1L-GeS in the SnS-type phase, under -1% biaxial strain, homogeneous polarization switching with fixed lattice constants
functional: DFT-LDA
remark: not checked against measurements
switching energy barrier: 59.87 meV per 4-atom cell